Computed values

Compound; Space group; Case; Method; Result; measured
wurtzite CdSe; No. 186; -; sX-LDA; "calculated largest Eg near the Fermi energy 1.289 eV; calculated energy gap between occupied and unoccupied states 1.289 eV"; band gap 1.73 eV (wurtzite)
Sc₃Ir₂Zn intermetallic; No. 123; (110) face, 9.0 Å thick; HSE06; calculated band gap Eg 0.00 eV; -